Calculated properties

compound	space group	functional	remark	energy of formation [eV/atom]
SrFe<sub>2</sub>ZrO<sub>6</sub>	Pmn2<sub>1</sub>, no. 31	HSE06	not the ground state; doubtful: it includes the strain energy of another functional's geometry	-2.4
Au<sub>3</sub>In<sub>3</sub>Sn	R-3, no. 148	r2SCAN+SOC	doubtful: it includes the strain energy of another functional's geometry	-0.1
La<sub>2</sub>PbGe<sub>2</sub>	P4/mbm, no. 127	MS-PBEl	-	-0.8
LaZrPd<sub>2</sub>	P4/mmm, no. 123	HSE06	doubtful: it includes the strain energy of another functional's geometry	-0.8